Computed values

| Formula | Space group | Case | Method | Remark | Result |
|---|---|---|---|---|---|
| aqueous etching reaction in which HF acts with H₃PO₄ to split the Si–N bond of Si(NH₂)(OH)₂-NH₂ (a model cluster for Si3N4) | - | 3 additional explicit water molecules, 1 M preassociated etchant, associative pathway | ωB97M-V/SMD//B3LYP-D4 | this method missed its lab check | Gibbs energy of the third intermediate relative to the separated reactants (adduct, 25 °C) -85.6 kJ/mol; Gibbs energy of the fourth transition state relative to the separated reactants (Si-N breaks, 25 °C) -36.8 kJ/mol; Gibbs energy of the product complex relative to the separated reactants (25 °C) -115.1 kJ/mol |
| hydroxylated α-Al2O3(0001), with 15.3 bridging OH per nm² | - | band of the O-H stretch of hydrogen-bonded OH bonded to two Al (the lower in wavenumber of 2 such; one mode per cell) at the reacting site after the step O-H* + MoOCl4 → O-MoOCl3* + HCl, 1.4 nm² cell | r²SCAN+rVV10 | not checked against measurements; the product may have lower forms | infrared intensity (per cell, field normal to the surface) 78 km/mol |
| zircon-type hafnium orthosilicate | - | antimony replacing hafnium, charge -2, spin 1/2, about D2d symmetry, nucleus: Hf with 8 O at 2.03 to 2.39 Å, 3.64 Å from the atom with the most spin, mean of 4 alike | PBEsol on HSE06 geometries | this charge is never the stable one | net spin on the atom (in its Voronoi cell) 0.020 electrons |
| adsorbed CH₃NH₂ on Al/Ru-terminated RuAl(110) | - | - | rev-vdW-DF2 | this method missed its lab check on binding energies | harmonic free energy of adsorption at 10 Pa (200 °C) 0.02 eV; harmonic free energy of adsorption at 10 Pa (300 °C) 0.26 eV; harmonic free energy of adsorption at 10 Pa (400 °C) 0.50 eV |
| amorphous SiO2 with 4.1 OH per nm² | - | gain peak (mostly the antisymmetric C-H stretch of CH3 bonded to Si) in the infrared difference spectrum (after less before, reacting groups only, field normal to the surface, 20 cm-1 line width) of the step O-H* + SiMe3Cl → O-SiMe3* + HCl, 1.5 nm² cell | r²SCAN+rVV10 | such values missed their lab check in r2SCAN+rVV10; one small patch, and a learned potential made the glass; the product may have lower forms | harmonic wavenumber 3098 cm-1 |
| amorphous 2:3:1 indium-gallium-zinc oxide | - | In atom (neighbours O at 2.08, 2.08, 2.12, 2.16 and 2.23 Å; nearest metal Ga at 3.08 Å; 2.07 Å from the defect) at an O vacancy (charge +2; the missing O was bonded to 2 In and 1 Ga; nearest metals In at 2.1 Å, In at 2.4 Å, Ga at 2.8 Å, Ga at 3.1 Å and Zn at 3.3 Å) | LAK on r²SCAN geometries | such values missed their lab check, which had only other elements; a learned potential made the glass; includes a lasting rearrangement of the glass; the sign means little, as η is near 1 | quadrupole coupling C_Q of ¹¹⁵In 197 MHz; field-gradient asymmetry η 0.94 |
| 4H-silicon carbide | - | ruthenium interstitial, spin-polarized, total moment 0 μB at charge state +2 and 1 μB at charge state +1 | HISS + one-dimensional multiphonon theory with HSE06 coupling | from an extrapolated curve; other routes probably dominate; such values missed their lab check badly, and real capture can be far faster | direct multiphonon capture cross-section at 300 K (electron capture at charge +2) 1.1e-16 cm² |
| rutile SnO2 | P42/mnm | Re on Sn's site, net spin 0 μB at charge +3 and 1 μB at charge +2 | HISS + one-dimensional multiphonon theory with HSE06 coupling | the repulsion is overstated; such values missed their lab check badly, and real capture can be far faster | direct multiphonon capture cross-section at 300 K (hole capture at charge +2) 2.7e-23 cm² |